Relaxed structures from a DFT study of C on O's site next to Sr on Zr's site in ZrO2 (P21/c)

They can include metastable forms and reference structures, such as a clean host or a free molecule. Learned potentials proposed many of the starting structures, and made any amorphous part.

A periodic cell (CO95SrZr47, charge +2), relaxed in HSE06:
144
Lattice="-4.2653 -10.3944 -5.2491 4.2653 -10.3944 5.2491 -11.1837 5.1972 5.2491" pbc="T T T"
Zr -3.354 -10.173 -3.718
O -4.952 -9.071 -2.717
O -4.487 -6.561 -2.512
O -4.487 -11.745 -2.42
O -7.729 -9.494 -1.907
O -2.588 -4.153 -1.894
O -2.617 -14.79 -1.766
O -2.615 -9.491 -1.842
Zr -6.095 -5.49 -1.57
Zr -6.043 -10.614 -1.508
Zr -8.979 -8.034 -1.107
Zr -3.802 -8.012 -1.075
Zr -3.794 -13.23 -1.043
O -7.244 -12.084 -0.816
O -2.101 -12.115 -0.803
O -12.411 -6.891 -0.795
O -7.245 -6.95 -0.828
O -2.124 -6.859 -0.76
O -5.416 -3.987 -0.153
O -5.375 -14.358 -0.096
O -0.202 -14.248 -0.146
O -5.365 -9.153 -0.114
O -10.544 -9.132 -0.114
O -0.261 -9.112 -0.13
O -10.513 -3.929 -0.109
O -0.276 -3.934 -0.096
O -0.133 -19.383 0.002
O 0.075 -16.776 0.1
O -10.063 -6.472 0.106
O -4.927 -6.469 0.103
O -4.92 -11.68 0.152
O 0.15 -1.389 0.25
O -3.01 -3.384 0.626
O -8.174 -8.729 0.739
O -3.049 -13.882 0.823
O -3.047 -8.68 0.811
O -13.276 -3.535 0.782
O -8.19 -3.489 0.784
Zr -6.498 -12.783 1.101
Zr -1.352 -12.776 1.061
Zr -11.647 -7.561 1.073
Zr -6.492 -7.582 1.088
Zr -1.347 -7.566 1.088
Zr -11.64 -2.373 1.111
Zr -6.525 -2.362 1.114
Zr -1.287 -18.044 1.153
Zr -1.254 -2.488 1.28
Zr 0.87 -10.223 1.397
Zr 0.916 -15.352 1.489
Zr -9.381 -10.196 1.498
Zr -4.265 -10.181 1.533
Zr -9.393 -4.983 1.516
Zr -4.24 -4.967 1.494
Zr 0.956 -4.993 1.505
Zr -4.242 0.186 1.538
Zr -4.271 -15.377 1.55
O -2.559 -16.533 1.738
O -2.484 -0.89 1.705
O -7.688 -11.313 1.84
O -2.524 -11.281 1.816
O -12.847 -6.084 1.83
O -7.683 -6.109 1.809
O -2.531 -6.037 1.805
O -7.698 -0.877 1.824
O -0.723 -14.3 2.474
O -5.814 -14.244 2.52
O -10.945 -9.027 2.501
O -5.817 -9.038 2.503
O -10.963 -3.861 2.508
O -5.798 -3.845 2.47
O -5.823 1.335 2.525
O -0.676 -9.11 2.556
O -0.629 -3.89 2.575
O -0.175 -11.748 2.748
O -10.511 -6.516 2.716
O -5.321 -6.498 2.71
O -10.54 -1.322 2.747
O -5.359 -1.313 2.724
O -5.355 -16.926 2.752
O -10.471 -11.678 2.764
O -5.356 -11.716 2.76
O -0.259 -6.548 2.76
C 2.465 -7.912 3.084
O 1.712 -8.963 3.192
O -3.453 -4.229 3.325
O -8.576 -14.666 3.414
O -3.503 -14.738 3.411
O -8.609 -9.462 3.358
O -3.512 -9.526 3.433
O -8.621 -4.295 3.364
O -8.666 0.886 3.439
Zr -6.922 -15.797 3.74
Zr -6.928 -10.602 3.725
Zr -1.834 -10.649 3.701
Zr -11.969 -10.452 3.65
Zr -12.085 -5.405 3.686
Zr -6.91 -5.394 3.696
Zr -1.84 -5.391 3.728
Zr -12.094 -0.2 3.721
Zr -6.956 -0.228 3.747
Zr 0.244 -13.321 4.096
Zr -9.791 -13.21 4.137
Zr -9.775 -7.983 4.118
Zr -4.712 -8.001 4.143
O 2.219 -7.082 4.058
Zr -9.825 -2.823 4.121
Zr -9.854 2.389 4.137
Zr -4.706 -13.217 4.152
Zr 0.101 -7.989 4.243
Zr -4.712 -2.795 4.154
O -2.955 -12.154 4.436
O -2.96 -6.929 4.442
O -8.127 -1.732 4.435
O -8.154 -12.034 4.504
O -8.12 -6.859 4.454
O -6.266 -9.127 5.126
O -6.251 -3.932 5.097
O -1.226 -9.187 5.183
O -0.614 -11.688 5.33
O -5.794 -6.455 5.314
O -10.977 -6.435 5.312
O -5.794 -11.662 5.374
O -0.687 -6.486 5.397
O -10.939 -1.269 5.381
O -5.781 -1.27 5.356
O 1.218 -8.725 5.872
O -9.058 -3.596 5.938
O -9.039 -8.757 5.96
O -3.892 -3.527 5.976
O -3.981 -8.663 6.064
O -9.131 1.771 6.074
Zr -7.365 -7.562 6.344
Zr -2.305 -7.587 6.422
Zr -7.399 -2.404 6.397
Zr -5.165 -10.173 6.782
Zr -5.124 -4.989 6.758
O -8.449 -0.674 6.924
O -8.636 -11.318 7.126
O -8.757 -6.234 7.052
O -3.393 -6.065 7.088
O -6.522 -3.824 7.708
O -6.747 -9.091 7.762
O -6.141 -6.626 7.893
Sr -7.846 -5.419 9.036

A periodic cell (CO95SrZr47), relaxed in HSE06:
144
Lattice="-4.2653 -10.3944 -5.2491 4.2653 -10.3944 5.2491 -11.1837 5.1972 5.2491" pbc="T T T"
Zr -3.377 -10.166 -3.671
O -4.946 -9.054 -2.723
O -4.476 -6.549 -2.511
O -4.483 -11.703 -2.408
O -2.587 -4.502 -1.892
O -2.547 -14.7 -1.773
O -7.798 -9.506 -1.779
O -2.612 -9.508 -1.849
Zr -6.068 -10.553 -1.483
Zr -6.001 -5.352 -1.518
Zr -8.956 -7.982 -1.083
Zr -3.806 -7.99 -1.088
Zr -3.786 -13.209 -1.027
O -7.192 -12.156 -0.88
O -2.058 -17.357 -0.825
O -2.095 -12.085 -0.774
O -2.045 -6.976 -0.827
O -12.398 -6.907 -0.824
O -7.238 -6.885 -0.793
C -0.918 -2.26 -0.639
O -0.482 -3.591 -0.289
O -0.203 -19.592 -0.103
O -5.39 -14.329 -0.09
O -0.202 -14.323 -0.144
O -10.548 -9.126 -0.123
O -5.386 -9.11 -0.11
O -0.216 -9.104 -0.126
O -10.531 -3.949 -0.132
O -5.475 -3.995 -0.014
O -4.939 -11.639 0.143
O -10.1 -6.464 0.122
O -4.882 -6.477 0.113
O 0.091 -1.389 0.116
O -3.073 -13.867 0.822
O -3.043 -8.673 0.805
O -8.225 -8.646 0.814
O -13.34 -3.528 0.796
O -8.241 -3.466 0.816
Zr -1.36 -17.969 1.112
Zr -6.48 -12.773 1.103
Zr -1.338 -12.764 1.116
Zr -11.67 -7.6 1.08
Zr -6.495 -7.556 1.087
Zr -1.342 -7.535 1.095
O -3.113 -3.421 1.112
Zr -11.609 -2.418 1.076
Zr -6.465 -2.4 1.079
Zr -4.247 -15.382 1.543
Zr 0.892 -15.379 1.531
Zr -9.399 -10.168 1.512
Zr -4.262 -10.166 1.534
Zr 0.855 -10.186 1.519
Zr -9.401 -4.981 1.519
Zr -1.465 -2.423 1.452
Zr -4.302 0.261 1.53
Zr -4.294 -4.979 1.552
Zr 0.985 -5.02 1.637
O -2.539 -16.481 1.813
O -2.636 -11.318 1.842
O -7.668 -11.238 1.778
O -12.898 -6.141 1.829
O -7.698 -6.072 1.842
O -2.522 -6.061 1.83
O -7.682 -0.902 1.84
O -2.525 -0.761 1.779
O -0.735 -14.309 2.41
O -5.827 -14.25 2.512
O -10.99 -9.074 2.483
O -5.843 -9.045 2.503
O -0.648 -9.002 2.501
O -10.981 -3.897 2.497
O -5.845 1.351 2.511
O -0.331 -11.581 2.589
O -5.843 -3.851 2.566
O -0.601 -3.914 2.597
O -5.36 -16.921 2.745
O -10.484 -11.758 2.737
O -5.384 -11.728 2.748
O -10.54 -6.552 2.716
O -5.377 -6.53 2.728
O -10.478 -1.387 2.716
O -0.183 -6.53 2.76
O -5.348 -1.33 2.756
O -8.651 -14.72 3.408
O -3.505 -14.716 3.431
O -8.669 -9.524 3.421
O -3.52 -9.499 3.424
O -8.666 -4.308 3.448
O -8.637 0.875 3.395
O 1.61 -9.692 3.534
O -3.554 -4.405 3.543
Zr -12.108 -0.258 3.619
Zr -6.923 -15.795 3.707
Zr -6.941 -10.614 3.707
Zr -1.817 -10.6 3.713
Zr -12.071 -5.418 3.712
Zr -6.931 -5.406 3.726
Zr -6.919 -0.23 3.714
Zr -12.024 -10.63 3.756
Zr -1.796 -5.435 3.756
Zr -9.796 2.384 4.031
Zr -4.684 -13.209 4.145
Sr 0.631 -13.028 4.143
Zr -9.843 -8.012 4.141
Zr -4.71 -8.009 4.139
Zr -4.684 -2.816 4.149
Zr -9.823 -13.23 4.168
Zr 0.462 -8.024 4.156
Zr -9.827 -2.817 4.154
O -8.114 -12.143 4.417
O -2.995 -12.112 4.446
O -2.972 -6.946 4.438
O -8.132 -6.905 4.458
O -8.134 -1.701 4.482
O -6.27 -9.134 5.107
O -1.132 -9.067 5.114
O -6.278 -3.929 5.157
O -5.805 -11.663 5.347
O -5.8 -6.455 5.327
O -10.933 -6.446 5.325
O -10.946 -11.684 5.367
O -0.776 -11.516 5.417
O -0.646 -6.455 5.361
O -5.798 -1.257 5.36
O -10.98 -1.076 5.366
O -9.078 -8.682 6.045
O -3.953 -8.674 6.047
O -9.188 1.693 5.974
O 1.175 -8.637 6.074
O -9.101 -3.448 6.106
O -3.958 -3.411 6.073
Zr -7.366 -7.595 6.326
Zr -2.223 -7.583 6.33
Zr -7.352 -2.389 6.342
Zr -5.109 -10.209 6.741
Zr -5.097 -4.978 6.735
O -8.539 -11.337 7.006
O -3.379 -6.042 7.027
O -8.6 -6.133 7.111
O -8.536 -0.889 7.112
O -6.67 -9.087 7.705
O -6.721 -3.887 7.765
O -6.122 -6.484 7.897
Zr -7.738 -5.381 8.868

A periodic cell (CO95SrZr47, charge -1, net moment 1 μB), relaxed in HSE06:
144
Lattice="-4.2653 -10.3944 -5.2491 4.2653 -10.3944 5.2491 -11.1837 5.1972 5.2491" pbc="T T T"
Zr -3.36 -10.178 -3.698
O -4.926 -9.029 -2.731
O -4.498 -6.531 -2.51
O -4.388 -11.642 -2.408
O -2.503 -14.646 -1.854
O -7.802 -9.459 -1.789
O -2.569 -9.467 -1.829
O -2.651 -4.415 -1.828
Zr -6.06 -10.595 -1.562
Zr -6.105 -5.443 -1.53
Zr -3.813 -13.209 -1.117
Zr -8.995 -8.009 -1.091
Zr -3.814 -8.014 -1.098
O -2.095 -17.263 -0.778
O -7.249 -12.089 -0.809
O -2.084 -12.091 -0.784
O -12.357 -6.934 -0.82
O -7.291 -6.887 -0.761
O -2.085 -6.927 -0.782
O -0.213 -19.427 -0.076
O -5.404 -14.31 -0.1
O -0.203 -14.309 -0.113
O -0.22 -9.15 -0.089
O -10.538 -9.138 -0.107
O -5.391 -9.123 -0.122
O -5.609 -3.991 -0.136
O -10.548 -3.931 -0.12
O -4.935 -11.661 0.141
O -10.076 -6.45 0.139
O -4.928 -6.485 0.11
O -3.31 -3.531 0.638
O -3.059 -13.897 0.771
O -8.213 -8.684 0.802
O -3.059 -8.697 0.795
O -13.318 -3.489 0.788
O -8.24 -3.483 0.8
Sr -1.348 -2.444 1.034
Zr -1.349 -17.947 1.11
Zr -6.488 -12.76 1.091
Zr -1.373 -12.765 1.086
Zr -11.644 -7.577 1.11
Zr -6.503 -7.588 1.098
Zr -1.352 -7.577 1.11
Zr -11.618 -2.392 1.11
Zr -6.491 -2.404 1.087
Zr -4.281 -15.358 1.519
Zr 0.919 -15.393 1.528
Zr -9.4 -10.164 1.528
Zr -4.27 -10.179 1.512
Zr -9.401 -4.979 1.538
Zr -4.285 -4.988 1.498
Zr 0.932 -4.996 1.531
Zr -4.26 0.232 1.54
Zr 0.843 -10.164 1.578
O -2.575 -16.474 1.832
O -7.699 -11.279 1.842
O -2.593 -11.3 1.833
O -12.813 -6.075 1.838
O -2.534 -6.074 1.816
O -7.694 -0.913 1.845
O -2.57 -0.686 1.839
O -7.724 -6.132 1.884
O -0.705 -14.279 2.48
O -5.854 -14.244 2.507
O -10.95 -9.055 2.511
O -5.833 -9.065 2.503
O -0.672 -9.093 2.504
O -10.96 -3.87 2.525
O -5.833 -3.87 2.51
O -5.864 1.347 2.514
O -0.556 -3.996 2.624
O -5.373 -16.918 2.743
O -10.486 -11.721 2.746
O -0.316 -11.73 2.723
O -0.21 -6.586 2.747
O -5.391 -6.548 2.741
O -5.368 -1.336 2.738
O -5.376 -11.723 2.753
O -10.503 -6.532 2.775
O -10.495 -1.358 2.756
O -8.658 -14.707 3.41
O -3.538 -14.692 3.399
O -3.509 -9.498 3.411
O 1.7 -9.47 3.417
O -8.612 -9.447 3.415
O -8.621 -4.283 3.4
O -3.474 -4.283 3.377
O -8.624 0.892 3.407
C 2.217 -12.139 3.573
Zr -6.941 -15.811 3.726
Zr -12.063 -10.601 3.728
Zr -6.926 -10.597 3.717
Zr -1.819 -10.621 3.736
Zr -12.079 -5.417 3.736
Zr -6.935 -5.411 3.73
Zr -1.757 -5.401 3.709
Zr -12.072 -0.26 3.723
Zr -6.933 -0.221 3.723
Zr 0.332 -13.296 4.058
Zr -4.678 -8.002 4.137
Zr -4.674 -2.815 4.125
Zr -9.842 2.389 4.136
Zr -9.796 -13.173 4.167
Zr -4.714 -13.213 4.151
Zr -9.841 -8.003 4.183
Zr 0.481 -8.019 4.163
Zr -9.842 -2.843 4.174
O -2.988 -6.904 4.443
O -8.116 -12.083 4.457
O -3.024 -12.089 4.467
O -8.148 -1.708 4.482
O -8.204 -6.776 4.632
O -11.258 1.118 5.048
O -6.274 -9.102 5.129
O -1.124 -9.121 5.116
O -6.241 -3.936 5.112
O -10.771 4.067 5.244
O -0.679 -11.67 5.344
O -5.794 -6.467 5.337
O -10.935 -11.638 5.369
O -5.808 -11.64 5.372
O -10.946 -6.459 5.405
O -0.667 -6.443 5.362
O -10.935 -1.345 5.401
O -5.805 -1.264 5.366
O -9.039 -8.737 6.036
O -3.938 -8.69 6.034
O -9.013 -3.633 6.034
O -3.926 -3.479 6.019
O -9.071 1.722 6.042
O 1.182 -8.619 6.06
Zr -7.319 -7.642 6.344
Zr -2.22 -7.577 6.335
Zr -7.357 -2.379 6.334
Zr -5.099 -4.979 6.733
Zr -5.108 -10.188 6.782
O -8.556 -11.311 7.067
O -3.409 -6.075 7.058
O -8.565 -0.936 7.097
O -8.81 -6.43 7.494
O -6.683 -9.084 7.73
O -6.67 -3.845 7.712
O -6.216 -6.52 7.885
Zr -7.609 -5.285 9.008

A periodic cell (CO95SrZr47, charge +2), relaxed in DD-r2SCAN (20.6% exact exchange):
144
Lattice="-4.2734 -10.3983 -5.2344 4.2734 -10.3983 5.2344 -11.1317 5.1992 5.2344" pbc="T T T"
Zr -3.363 -10.182 -3.705
O -4.956 -9.069 -2.699
O -4.475 -6.559 -2.505
O -4.474 -11.749 -2.415
O -7.728 -9.52 -1.877
O -2.594 -4.163 -1.871
O -2.633 -9.519 -1.811
O -2.631 -14.82 -1.736
Zr -6.082 -5.485 -1.556
Zr -6.028 -10.613 -1.498
Zr -8.957 -8.031 -1.098
Zr -3.797 -8.009 -1.069
Zr -3.786 -13.23 -1.036
O -7.207 -12.114 -0.831
O -2.079 -12.144 -0.817
O -7.206 -6.978 -0.842
O -12.358 -6.923 -0.808
O -2.107 -6.88 -0.771
O -5.366 -14.363 -0.085
O -0.21 -14.262 -0.132
O -5.356 -9.158 -0.103
O -10.519 -9.139 -0.102
O -0.27 -9.117 -0.12
O -5.406 -3.986 -0.138
O -10.491 -3.932 -0.099
O -0.282 -3.938 -0.085
O -0.147 -19.399 0.005
O -4.896 -11.681 0.149
O -10.026 -6.473 0.106
O -4.904 -6.466 0.103
O 0.164 -1.394 0.248
O -3.008 -3.375 0.644
O -3.054 -13.862 0.847
O -8.164 -8.706 0.764
O -3.053 -8.658 0.834
O -13.258 -3.51 0.808
O -8.184 -3.462 0.808
Zr -6.473 -12.793 1.103
Zr -1.341 -12.784 1.065
Zr -11.609 -7.572 1.078
Zr -6.466 -7.59 1.091
Zr -1.338 -7.573 1.09
Zr -11.601 -2.379 1.111
Zr -6.501 -2.368 1.118
Zr -1.282 -18.051 1.152
Zr -1.244 -2.492 1.282
Zr 0.871 -10.225 1.397
Zr 0.916 -15.363 1.49
Zr -9.35 -10.204 1.501
Zr -4.246 -10.19 1.532
Zr -9.361 -4.991 1.515
Zr -4.222 -4.975 1.496
Zr 0.957 -5.003 1.508
Zr -4.226 0.181 1.54
Zr -4.254 -15.386 1.551
O -2.531 -16.517 1.723
O -2.453 -0.873 1.684
O -7.64 -11.291 1.817
O -2.489 -11.259 1.796
O -12.786 -6.062 1.807
O -7.634 -6.084 1.784
O -2.497 -6.017 1.788
O -7.649 -0.85 1.8
O -0.718 -14.299 2.481
O -5.795 -14.247 2.524
O -10.911 -9.029 2.506
O -5.796 -9.04 2.506
O -10.929 -3.86 2.51
O -5.777 -3.845 2.475
O -5.803 1.337 2.53
O -0.671 -9.109 2.559
O -0.622 -3.89 2.58
O -5.323 -16.936 2.746
O -5.322 -11.724 2.749
O -0.151 -11.749 2.745
O -10.464 -6.521 2.708
O -5.287 -6.503 2.704
O -10.492 -1.322 2.736
O -5.327 -1.317 2.72
O -10.429 -11.687 2.755
O -0.236 -6.552 2.751
C 2.47 -7.915 3.083
O 1.72 -8.966 3.192
O -3.447 -4.256 3.344
O -3.497 -14.767 3.429
O -8.56 -14.699 3.435
O -8.589 -9.491 3.373
O -8.601 -4.322 3.376
O -3.507 -9.556 3.451
O -8.644 0.862 3.454
Zr -6.887 -15.798 3.735
Zr -6.892 -10.602 3.719
Zr -1.814 -10.648 3.699
Zr -11.924 -10.458 3.651
Zr -12.036 -5.403 3.68
Zr -6.875 -5.391 3.691
Zr -1.816 -5.389 3.725
Zr -12.042 -0.196 3.716
Zr -6.921 -0.222 3.743
Zr 0.258 -13.319 4.094
Zr -9.756 -13.213 4.133
Zr -4.677 -13.216 4.145
Zr -9.735 -7.983 4.112
Zr -4.681 -7.999 4.135
O 2.232 -7.091 4.063
Zr -9.782 -2.82 4.11
Zr -4.684 -2.793 4.15
Zr -9.81 2.395 4.133
Zr 0.115 -7.987 4.237
O -2.906 -12.189 4.405
O -2.912 -6.961 4.413
O -8.06 -6.889 4.421
O -8.069 -1.753 4.404
O -8.096 -12.064 4.475
O -6.234 -9.133 5.12
O -6.222 -3.936 5.095
O -1.208 -9.191 5.18
O -0.587 -11.687 5.32
O -11.041 -11.592 5.332
O -5.749 -6.455 5.302
O -10.918 -6.438 5.298
O -5.739 -1.269 5.343
O -5.748 -11.663 5.356
O -0.661 -6.482 5.386
O -10.879 -1.269 5.363
O 1.227 -8.715 5.875
O -9.022 -3.58 5.931
O -9.004 -8.741 5.963
O -3.877 -3.504 5.989
O -3.965 -8.639 6.073
O -9.095 1.787 6.086
Zr -7.316 -7.571 6.329
Zr -2.275 -7.593 6.413
Zr -7.35 -2.411 6.38
Zr -5.123 -10.181 6.767
Zr -5.09 -4.996 6.751
O -8.388 -0.667 6.898
O -8.688 -6.216 7.016
O -8.569 -11.302 7.094
O -3.338 -6.04 7.052
O -6.701 -9.09 7.749
O -6.487 -3.828 7.7
O -6.091 -6.628 7.878
Sr -7.812 -5.431 9.028

A periodic cell (CO95SrZr47), relaxed in DD-r2SCAN (20.6% exact exchange):
144
Lattice="-4.2734 -10.3983 -5.2344 4.2734 -10.3983 5.2344 -11.1317 5.1992 5.2344" pbc="T T T"
Zr -3.389 -10.18 -3.66
O -4.951 -9.057 -2.706
O -4.469 -6.559 -2.511
O -4.473 -11.71 -2.407
O -2.633 -9.542 -1.819
O -2.618 -4.543 -1.848
O -2.568 -14.733 -1.745
O -7.806 -9.544 -1.744
Zr -6.057 -10.552 -1.475
Zr -5.99 -5.353 -1.514
Zr -8.938 -7.982 -1.08
Zr -3.799 -7.99 -1.084
Zr -3.783 -13.21 -1.023
O -7.149 -12.2 -0.914
O -2.036 -17.395 -0.848
O -2.075 -12.12 -0.794
O -2.018 -7.014 -0.847
O -12.348 -6.937 -0.846
O -7.205 -6.918 -0.813
C -0.934 -2.27 -0.632
O -0.496 -3.6 -0.273
O -0.213 -19.601 -0.094
O -5.384 -14.341 -0.082
O -0.211 -14.331 -0.135
O -10.527 -9.134 -0.115
O -5.378 -9.116 -0.1
O -0.226 -9.113 -0.114
O -10.51 -3.954 -0.124
O -5.463 -4.001 -0.012
O -4.922 -11.643 0.138
O -10.065 -6.465 0.116
O -4.864 -6.478 0.108
O 0.09 -1.389 0.109
O -3.082 -13.846 0.844
O -8.222 -8.622 0.837
O -3.053 -8.646 0.832
O -13.321 -3.502 0.818
O -8.231 -3.444 0.835
Zr -1.35 -17.984 1.109
Zr -6.458 -12.786 1.101
Zr -1.33 -12.776 1.114
Zr -11.631 -7.608 1.078
Zr -6.475 -7.565 1.087
Zr -1.335 -7.546 1.095
Zr -11.575 -2.423 1.075
Zr -6.44 -2.407 1.076
O -3.148 -3.375 1.161
Zr -4.23 -15.396 1.538
Zr 0.893 -15.391 1.53
Zr -9.369 -10.179 1.508
Zr -4.25 -10.176 1.533
Zr 0.857 -10.196 1.516
Zr -9.371 -4.986 1.516
Zr -4.28 -4.99 1.549
Zr -1.47 -2.423 1.461
Zr -4.284 0.253 1.526
Zr 0.981 -5.024 1.63
O -7.619 -11.215 1.747
O -2.506 -16.462 1.781
O -2.602 -11.292 1.81
O -12.839 -6.12 1.802
O -7.653 -6.049 1.817
O -2.489 -6.027 1.798
O -7.637 -0.877 1.812
O -2.489 -0.726 1.756
O -0.73 -14.313 2.413
O -5.809 -14.253 2.512
O -10.957 -9.074 2.485
O -5.828 -9.046 2.505
O -0.648 -9.009 2.504
O -10.951 -3.895 2.499
O -5.826 1.351 2.51
O -0.316 -11.593 2.58
O -5.827 -3.852 2.564
O -0.599 -3.915 2.597
O -5.33 -16.932 2.731
O -10.438 -11.764 2.724
O -5.352 -11.736 2.735
O -10.494 -6.556 2.705
O -5.348 -6.537 2.716
O -0.169 -6.539 2.745
O -10.433 -1.39 2.704
O -5.318 -1.335 2.742
O -8.632 -14.752 3.419
O -3.503 -14.753 3.444
O -8.651 -9.557 3.436
O -3.524 -9.538 3.445
O -8.622 0.846 3.41
O -8.65 -4.335 3.463
O 1.599 -9.723 3.551
O -3.56 -4.447 3.566
Zr -12.058 -0.251 3.614
Zr -6.889 -15.796 3.696
Zr -11.977 -10.629 3.745
Zr -6.906 -10.613 3.699
Zr -1.795 -10.6 3.705
Zr -12.023 -5.416 3.704
Zr -6.899 -5.403 3.718
Zr -1.78 -5.434 3.748
Zr -6.886 -0.228 3.704
Zr -9.755 2.385 4.024
Zr -4.656 -13.211 4.134
Sr 0.647 -13.033 4.132
Zr -9.802 -8.011 4.131
Zr -4.684 -8.009 4.13
Zr 0.473 -8.023 4.146
Zr -9.79 -2.812 4.146
Zr -4.655 -2.815 4.132
Zr -9.781 -13.23 4.155
O -8.057 -12.174 4.382
O -2.949 -12.148 4.408
O -2.925 -6.985 4.398
O -8.075 -6.936 4.426
O -8.078 -1.729 4.449
O -6.242 -9.142 5.103
O -1.117 -9.076 5.108
O -6.249 -3.934 5.149
O -10.888 -11.686 5.347
O -5.763 -11.667 5.327
O -5.759 -6.455 5.31
O -0.617 -6.458 5.339
O -10.875 -6.447 5.306
O -5.754 -1.257 5.338
O -10.919 -1.079 5.344
O -0.75 -11.519 5.397
O -9.154 1.717 5.978
O -9.051 -8.657 6.06
O -3.942 -8.646 6.059
O 1.174 -8.612 6.081
O -9.074 -3.422 6.115
O -3.947 -3.382 6.078
Zr -7.319 -7.603 6.313
Zr -2.194 -7.593 6.314
Zr -7.308 -2.395 6.326
Zr -5.072 -10.22 6.723
Zr -5.057 -4.984 6.714
O -8.467 -11.305 6.963
O -3.323 -6.014 6.98
O -8.531 -6.108 7.073
O -8.466 -0.859 7.069
O -6.632 -9.091 7.694
O -6.68 -3.886 7.751
O -6.073 -6.492 7.876
Zr -7.688 -5.378 8.852

A periodic cell (CO95SrZr47, charge -1, net moment 1 μB), relaxed in DD-r2SCAN (20.6% exact exchange):
144
Lattice="-4.2734 -10.3983 -5.2344 4.2734 -10.3983 5.2344 -11.1317 5.1992 5.2344" pbc="T T T"
Zr -3.362 -10.19 -3.689
O -4.923 -9.03 -2.717
O -4.484 -6.538 -2.512
O -4.374 -11.652 -2.411
O -2.517 -14.682 -1.825
O -7.809 -9.508 -1.758
O -2.582 -9.498 -1.801
O -2.669 -4.446 -1.792
Zr -6.043 -10.595 -1.561
Zr -6.087 -5.443 -1.53
Zr -3.804 -13.211 -1.115
Zr -8.971 -8.012 -1.093
Zr -3.803 -8.014 -1.097
O -2.068 -17.302 -0.799
O -7.205 -12.129 -0.841
O -2.058 -12.125 -0.806
O -12.306 -6.961 -0.839
O -2.057 -6.961 -0.805
O -7.247 -6.926 -0.792
O -0.215 -19.441 -0.07
O -5.393 -14.322 -0.096
O -0.208 -14.319 -0.107
O -0.223 -9.157 -0.083
O -10.513 -9.147 -0.104
O -5.379 -9.133 -0.119
O -5.594 -4.002 -0.134
O -10.522 -3.939 -0.114
O -4.91 -11.666 0.131
O -10.035 -6.455 0.128
O -4.902 -6.487 0.101
O -3.325 -3.489 0.667
O -3.065 -13.874 0.793
O -8.202 -8.662 0.818
O -3.065 -8.671 0.818
O -13.289 -3.469 0.806
O -8.226 -3.463 0.815
Sr -1.337 -2.452 1.039
Zr -1.337 -17.962 1.106
Zr -6.46 -12.773 1.085
Zr -1.36 -12.777 1.082
Zr -11.601 -7.587 1.105
Zr -6.474 -7.599 1.09
Zr -1.339 -7.586 1.105
Zr -11.576 -2.399 1.106
Zr -6.464 -2.412 1.082
Zr -4.261 -15.372 1.513
Zr 0.923 -15.406 1.526
Zr -9.363 -10.174 1.519
Zr -4.251 -10.19 1.505
Zr -9.367 -4.988 1.53
Zr -4.263 -4.995 1.49
Zr 0.936 -5.005 1.525
Zr -4.239 0.222 1.531
Zr 0.848 -10.176 1.574
O -2.534 -16.449 1.797
O -7.646 -11.259 1.809
O -2.553 -11.275 1.8
O -12.747 -6.055 1.811
O -2.493 -6.043 1.779
O -7.642 -0.89 1.814
O -2.52 -0.646 1.797
O -7.672 -6.111 1.851
O -0.696 -14.282 2.48
O -5.832 -14.248 2.504
O -10.913 -9.06 2.508
O -5.811 -9.066 2.498
O -0.664 -9.094 2.503
O -10.924 -3.871 2.523
O -5.812 -3.871 2.506
O -5.839 1.348 2.51
O -0.546 -3.997 2.62
O -5.336 -16.93 2.726
O -10.432 -11.731 2.729
O -5.339 -11.732 2.736
O -0.295 -11.737 2.711
O -5.353 -6.554 2.725
O -0.187 -6.591 2.732
O -10.442 -1.362 2.741
O -5.33 -1.342 2.72
O -10.451 -6.539 2.759
O -8.632 -14.738 3.419
O -3.533 -14.73 3.412
O -8.587 -9.476 3.422
O -3.507 -9.535 3.425
O 1.695 -9.501 3.435
O -8.595 -4.309 3.404
O -3.47 -4.318 3.391
O -8.598 0.868 3.414
C 2.246 -12.17 3.536
Zr -6.902 -15.815 3.714
Zr -12.007 -10.605 3.717
Zr -6.886 -10.599 3.705
Zr -1.796 -10.621 3.724
Zr -12.025 -5.416 3.725
Zr -6.894 -5.411 3.715
Zr -1.735 -5.4 3.698
Zr -12.019 -0.256 3.712
Zr -6.893 -0.218 3.709
Zr 0.349 -13.293 4.05
Zr -4.682 -13.217 4.136
Zr -4.648 -8.003 4.122
Zr -4.643 -2.813 4.111
Zr -9.796 2.392 4.122
Zr -9.75 -13.177 4.153
Zr -9.796 -8.005 4.17
Zr 0.495 -8.016 4.153
Zr -9.795 -2.842 4.159
O -8.053 -12.116 4.421
O -2.974 -12.126 4.427
O -2.938 -6.939 4.402
O -8.086 -1.733 4.448
O -8.146 -6.801 4.596
O -11.209 1.114 5.037
O -6.238 -9.113 5.116
O -1.105 -9.129 5.107
O -6.207 -3.943 5.101
O -10.714 4.067 5.225
O -0.649 -11.67 5.32
O -10.871 -11.643 5.347
O -5.758 -11.647 5.349
O -5.747 -6.47 5.316
O -0.635 -6.445 5.338
O -5.754 -1.265 5.341
O -10.884 -6.461 5.384
O -10.87 -1.347 5.379
O -9.003 -8.724 6.037
O -3.918 -8.668 6.037
O -8.97 -3.622 6.033
O -3.909 -3.453 6.022
O -9.036 1.744 6.045
O 1.178 -8.588 6.071
Zr -7.273 -7.649 6.33
Zr -2.184 -7.589 6.316
Zr -7.304 -2.387 6.314
Zr -5.055 -4.988 6.713
Zr -5.066 -10.198 6.759
O -8.483 -11.291 7.026
O -3.349 -6.054 7.013
O -8.492 -0.917 7.055
O -8.74 -6.415 7.451
O -6.636 -9.088 7.712
O -6.625 -3.848 7.697
O -6.158 -6.525 7.86
Zr -7.558 -5.287 8.985
